Calculated properties

formula & case & theory & remark & binding energy offset of the hafnium 4f7/2 photoemission peak from the substrate's own peak [eV] \\
\hline
HfO2(001) (monoclinic, clean surface) & surface Hf atom (bonded to 5 O, and to O of the adsorbate; 0.8 Å below the adsorbate-free surface's top heavy atom) beside intact adsorbed H2O, coverage 0.95 per nm² & HSE06 ΔSCF on r2SCAN+rVV10 geometries & its lab check passed, but had no case like this; the surface is metastable, as it has a lower form; at best metastable, as a reacted form is lower; less sure for a transition metal in a compound & 0.16 \\